First-principles data

With DFT-r2SCAN, we obtain for F at the asymmetric 35.4° grain boundary (1 -4 1)/(-11 -4 5) (Σ27) in L12 Al3Sc (minimum-energy arrangement found, solute density 1.88 atoms nm⁻²) (remark: the solute changed the boundary's structure) a nearest-neighbour F–Sc spacing (minimum) of 2.05 angstrom and an average Voronoi volume of the F solute atoms of 15.0 Å³.